* In3Al2P3Sb2 (space group Cm), (010) surface, 8.4 Å film: DFT-HSE06 surface energy 0.6 J m-2
* Ca2CrN3(100) (space group P-1, triclinic), film thickness 4.7 Å: DFT-r2SCAN surface energy 1.0 J m-2
* CdHg2Zn2Se5(100) (space group I-4m2, tetragonal), film thickness 4.2 Å: DFT-r2SCAN surface energy 0.2 J m-2
* VIr8 (space group I4/mmm), (100) surface, 8.1 Å film: HSEsol (remark: doubtful: it includes the strain energy of another functional's geometry) surface energy 3.7 J m-2
* BaLaAu4(100) (space group I-4m2, tetragonal), film thickness 8.4 Å: DFT-HSE06 (remark: doubtful: it includes the strain energy of another functional's geometry) surface energy 0.7 J m-2
* Rb2PdO2 (space group Cmc21), (010) surface, 22.3 Å film: WC (remark: doubtful: it includes the strain energy of another functional's geometry) surface energy 0.6 J m-2
* PoGa2Se4(100) (space group I4/m, tetragonal), film thickness 11.3 Å: DFT-r2SCAN surface energy 0.3 J m-2
* CrP2(100) (space group C2/m, monoclinic), film thickness 14.1 Å: DFT-r2SCAN surface energy 1.5 J m-2
* In4GaAs2Sb3(100) (space group Imm2, orthorhombic), film thickness 8.9 Å: PET-OMAD-S (machine-learned potential) surface energy 0.4 J m-2
* NbAu(100) (space group Cmme, orthorhombic), film thickness 7.2 Å: rVV10 (remark: doubtful: it includes the strain energy of another functional's geometry) surface energy 1.8 J m-2
* BaSr2RhO5(010) (space group Immm, orthorhombic), film thickness 5.9 Å: DFT-r2SCAN surface energy 1.4 J m-2
* NiAs-type AlP(10-10), film thickness 12.4 Å: DFT-r2SCAN surface energy 1.2 J m-2
* Ag2Cu(101) (space group P4/nmm, tetragonal), film thickness 8.2 Å: DFT (LDA) (remark: doubtful: it includes the strain energy of another functional's geometry) surface energy 1.4 J m-2
* Nb3Cr(110) (space group Fm-3m, cubic), film thickness 6.7 Å: DFT (LDA) (remark: doubtful: it includes the strain energy of another functional's geometry) surface energy 2.7 J m-2
* FePt(100) (space group C2/m, monoclinic), film thickness 8.6 Å: CHGNet 0.3.0 (machine-learned potential) surface energy 0.7 J m-2
* Ti6Ru5Ir (space group Immm), (001) surface, 12.9 Å film: r2SCAN+SOC (remark: doubtful: it includes the strain energy of another functional's geometry) surface energy 2.7 J m-2
* MoRu4Co (space group P-6m2), (11-20) surface, 6.7 Å film: PET-OMat-S (machine-learned potential) surface energy 2.8 J m-2
* AgZn2AlSe4(100) (space group I-42m, tetragonal), film thickness 11.5 Å: SevenNet-l3i5 (machine-learned potential) surface energy 0.5 J m-2
* SrCaMgP2(010) (space group Cmc2_1, orthorhombic), film thickness 8.2 Å: DFT-HSE06 surface energy 0.9 J m-2
* YScCu2 (space group P4/mmm), (110) surface, 7.0 Å film: DFT-r2SCAN surface energy 1.3 J m-2
* Ba2LaAu (space group P4mm), (110) surface, 13.8 Å film: WC (remark: doubtful: it includes the strain energy of another functional's geometry) surface energy 0.7 J m-2
* Co2Hf3Ge4(010) (space group C2/m, monoclinic), film thickness 6.0 Å: DFT-r2SCAN (remark: doubtful) surface energy 1.6 J m-2
* Sr3In2As4(110) (space group C2/m, monoclinic), film thickness 12.1 Å: rev-vdW-DF2 (remark: doubtful: it includes the strain energy of another functional's geometry) surface energy 0.7 J m-2
* Sc2Au3Ag(110) (space group P4mm, tetragonal), film thickness 7.4 Å: HSEsol (remark: doubtful: it includes the strain energy of another functional's geometry) surface energy 1.4 J m-2